Calculated properties

When Ru(CH3C(O)CHC(CH2)O)(acac)2 adsorbed on Ru(0001) precovered with 15.7 Si per nm² (1.59 nm² cell, acac: acetylacetonate) is calculated with r2SCAN+rVV10//rev-vdW-DF2 (remark: the same calculation in rev-vdW-DF2 missed its lab check on clean surfaces; close to its periodic image, so may depend on the cell's size; the search may have missed a lower arrangement of the layer; it binds differently on the clean surface), the change in adsorbate binding energy from the clean surface (positive = weakened, negative = strengthened) is 1.38 eV.